When an O atom (bonded to 1 In and 3 Zn; 3.40 Å from the defect) at interstitial H (charge +1; as a hydroxyl; nearest metals Ga at 2.5 Å, Ga at 2.5 Å, In at 2.6 Å, Ga at 2.9 Å and Ga at 3.3 Å) in amorphous In-Ga-Zn oxide (In:Ga:Zn = 1:2:1) is calculated with r2SCAN meta-GGA (remark: not checked against measurements; a learned potential made the glass; without the cell's charged background, about 0.2 eV higher per unit of positive charge; with the core hole its sign may differ), the initial-state O 1s binding-energy shift (relative to its element's mean in the defect-free film) is -0.21 eV and the initial-state O 1s binding-energy shift (relative to the same atom without the defect) is 0.39 eV.
We ran r2SCAN meta-GGA on an O atom (bonded to 3 In and 1 Zn; 3.88 Å from the defect) at interstitial H (charge -1; as H on metal; nearest metals In at 1.9 Å, Zn at 1.9 Å, Zn at 2.4 Å, In at 2.5 Å and Ga at 3.2 Å) in amorphous InGaZnO_x (In/Ga/Zn molar ratio 5/1/6) (remark: not checked against measurements; a learned potential made the glass; usually not the lowest form at this charge; without the cell's charged background, about 0.2 eV higher per unit of positive charge; with the core hole its sign may differ) and found that its initial-state O 1s binding-energy shift (relative to its element's mean in the defect-free film) is -0.38 eV and its initial-state O 1s binding-energy shift (relative to the same atom without the defect) is -0.19 eV.
When an O atom (bonded to 1 Ga and 2 Zn; 2.67 Å from the defect) at interstitial H (charge -1; as a hydroxyl; nearest metals Ga at 2.2 Å, Zn at 2.4 Å, In at 2.7 Å, Ga at 2.8 Å and Zn at 2.9 Å) in low-density a-InGaZnO4 model with ρ = 5.53 g·cm⁻³ is calculated with r2SCAN meta-GGA (remark: not checked against measurements; a learned potential made the glass; metals trap two of the electrons, and in HSE06 such forms are almost never as stable as charge +1; includes a lasting rearrangement of the glass; without the cell's charged background, about 0.2 eV higher per unit of positive charge; with the core hole its sign may differ), the initial-state O 1s binding-energy shift (relative to its element's mean in the defect-free film) is -0.13 eV and the initial-state O 1s binding-energy shift (relative to the same atom without the defect) is -0.01 eV.
When an O atom (bonded to 1 In and 3 Zn; to 1 In, 1 Ga and 2 Zn without the defect; 2.88 Å from the defect) at an O vacancy holding one H (charge -1; as H on metal; the missing O was bonded to 1 In, 1 Ga and 1 Zn; nearest metals Zn at 1.9 Å, In at 2.2 Å, Ga at 2.4 Å, Ga at 3.0 Å and Ga at 3.4 Å) in amorphous In-Ga-Zn oxide (In:Ga:Zn = 2:1:1) is calculated with r2SCAN meta-GGA (remark: not checked against measurements; a learned potential made the glass; metals trap two of the electrons, and in HSE06 such forms are almost never as stable as charge +1; includes a lasting rearrangement of the glass; without the cell's charged background, about 0.2 eV higher per unit of positive charge; with the core hole its sign may differ), the initial-state O 1s binding-energy shift (relative to its element's mean in the defect-free film) is 0.02 eV and the initial-state O 1s binding-energy shift (relative to the same atom without the defect) is -0.28 eV.
We ran r2SCAN meta-GGA on an O atom (bonded to 2 In, 1 Ga and 1 Zn; 3.81 Å from the defect) at interstitial H (charge -1; as a hydroxyl; nearest metals Zn at 2.4 Å, In at 2.5 Å, In at 2.6 Å, In at 2.9 Å and In at 3.1 Å) in amorphous In-Ga-Zn oxide (In:Ga:Zn = 5:1:3) (remark: not checked against measurements; a learned potential made the glass; it may ionize in a larger cell; metals trap two of the electrons, and in HSE06 such forms are almost never as stable as charge +1; includes a lasting rearrangement of the glass; without the cell's charged background, about 0.2 eV higher per unit of positive charge; with the core hole its sign may differ) and found that its initial-state O 1s binding-energy shift (relative to its element's mean in the defect-free film) is 0.05 eV and its initial-state O 1s binding-energy shift (relative to the same atom without the defect) is 0.03 eV.
When an O atom (bonded to 3 Ga; 2.69 Å from the defect) at an O vacancy holding one H (charge +1; as H on metal; the missing O was bonded to 2 In and 1 Ga; nearest metals Ga at 1.9 Å, In at 2.2 Å, In at 2.4 Å, Ga at 3.0 Å and Ga at 3.4 Å) in amorphous oxide of In and Ga in the atomic ratio 1:2 is calculated with r2SCAN meta-GGA (remark: not checked against measurements; a learned potential made the glass; without the cell's charged background, about 0.2 eV higher per unit of positive charge; with the core hole its sign may differ), the initial-state O 1s binding-energy shift (relative to its element's mean in the defect-free film) is 0.88 eV and the initial-state O 1s binding-energy shift (relative to the same atom without the defect) is 0.26 eV.
When an O atom (bonded to 2 In and 2 Zn; 3.67 Å from the defect) (the higher in shift of 2 such) at interstitial H (charge -1; as H on metal; nearest metals Zn at 1.6 Å, In at 2.0 Å, Zn at 2.8 Å, Zn at 3.5 Å and Zn at 3.6 Å) in amorphous InGaZnO_x (In/Ga/Zn molar ratio 2/1/2) is calculated with r2SCAN meta-GGA (remark: not checked against measurements; a learned potential made the glass; usually not the lowest form at this charge; without the cell's charged background, about 0.2 eV higher per unit of positive charge; with the core hole its sign may differ), the initial-state O 1s binding-energy shift (relative to its element's mean in the defect-free film) is 0.40 eV and the initial-state O 1s binding-energy shift (relative to the same atom without the defect) is 0.00 eV.
When an O atom (bonded to 4 In; 3.40 Å from the defect) at an O vacancy (charge 0; the missing O was bonded to 3 In; nearest metals In at 1.5 Å, In at 1.8 Å, In at 3.0 Å, In at 3.6 Å and In at 3.7 Å) in glassy In2O3 is calculated with r2SCAN meta-GGA (remark: not checked against measurements; a learned potential made the glass; with the core hole its sign may differ), the initial-state O 1s binding-energy shift (relative to its element's mean in the defect-free film) is -0.07 eV and the initial-state O 1s binding-energy shift (relative to the same atom without the defect) is -0.16 eV.